Calculations on the reaction Mo(N(CH3)2)4(g) + 2 CH3CH2I(g) → Mo(s) + HN(CH3)2(g) + 2 CH2CHI(g) + 2 C2H6(g) + 2 CH2NH(g) + NH3(g) with RPBE//rev-vdW-DF2 (remark: this method missed its lab check, putting depositions too far uphill) yield an electronic reaction energy of 0.98 eV, a reaction free energy with each gas at 1 bar (200 °C) of -3.04 eV, a reaction free energy with each gas at 1 bar (300 °C) of -3.81 eV and a reaction free energy with each gas at 1 bar (400 °C) of -4.57 eV. Calculations on diamond(111), with one H on each top C atom, after replacing 9.1 H per nm² by F (0.88 nm² supercell) with r2SCAN+rVV10 yield a mean Bader charge before the modification (surface C bonded to 1 F of the added atoms) of 0.02 e, a mean Bader charge after the modification (surface C bonded to 1 F of the added atoms) of 0.55 e, a mean length of the intact back bonds to C before the modification (surface C bonded to 1 F of the added atoms) of 1.532 Å and a mean length of the intact back bonds to C after the modification (surface C bonded to 1 F of the added atoms) of 1.533 Å. With HSE06, we obtain for a complex of silicon at the aluminum position and calcium at the aluminum position in alpha-aluminum(III) oxide (charge +1, spin 1/2, about C1 symmetry, nucleus: O with 3 Al at 1.86 to 1.94 Å, 1 O at 2.12 Å and 1 Ca at 2.13 Å, 2.12 Å from the atom with the most spin) an isotropic ¹⁷O hyperfine coupling a of -71.0 MHz, an axial ¹⁷O hyperfine coupling b (A∥ = a + 2b) of -70.9 MHz, a quadrupole coupling eQVzz/h of ¹⁷O of -6.46 MHz, a field-gradient asymmetry η of 0.28, a net spin on the atom (in its Voronoi cell) of 0.422 electrons and a net s spin on the atom (in its PAW sphere) of 0.011 electrons. Calculations on the Σ27 (552)[1-10] symmetric tilt grain boundary in fcc Ir with r2SCAN (remark: not checked against measurements) yield a work of separation to the crystal's plain, relaxed faces of 4.35 J/m² and a work of cleaving the perfect crystal on the boundary's planes of 5.84 J/m². Calculations on CH3CCHC* dissociation to CH2CCHC* + H* on the RuAl(110) surface exposing both Al and Ru with optB88-vdW//rev-vdW-DF2 (remark: the same calculation in rev-vdW-DF2 missed its lab check) yield an activation barrier from the adsorbed reactant of 0.43 eV. Calculations on a complex of a vacant nitrogen site and sulfur at the nitrogen position in wurtzite aluminium nitride (charge +1, spin 1/2, about C1 symmetry, nucleus: S with 4 Al at 2.21 to 2.27 Å, part of the defect, 2.27 Å from the atom with the most spin) with PBEsol on HSE06 geometries (remark: the isotropic part lacks core polarization) yield an isotropic ³³S hyperfine coupling a of 2.92 MHz and an axial ³³S hyperfine coupling b (A∥ = a + 2b) of 0.13 MHz. Calculations on V_N defect in the interface region of SiO2 on GaN(1-100) (6.2 Å into the GaN from interface 1, total charge +1, reaction: the N vacancy + H2 → 2 H on its cations) with r2SCAN + harmonic transition-state theory (remark: one path at one site in one model; only H's modes are counted, with one too many at the saddle; no tunnelling; not checked against measurements) yield a kinetic isotope effect on the reverse rate, hydrogen over deuterium (at 125 °C) of 0.6 and a kinetic isotope effect on the reverse rate, hydrogen over deuterium (at 400 °C) of 0.7. Calculations on the reaction AlH(iPr-amd)* → AlH* + iPr-amd* on Al-terminated NiAl(100) (iPr-amd: N,N'-diisopropylacetamidinate) with harmonic transition-state theory on rev-vdW-DF2 (remark: this method missed its lab check on barriers; the barrier may be too low, as DFT didn't follow the whole path) yield a log10 of the forward rate constant in s⁻¹ (200 °C) of 4.9, a log10 of the forward rate constant in s⁻¹ (300 °C) of 6.6, a log10 of the forward rate constant in s⁻¹ (400 °C) of 7.7 and a log10 of the backward rate constant in s⁻¹ (300 °C, per site at unit coverages) of 2.1.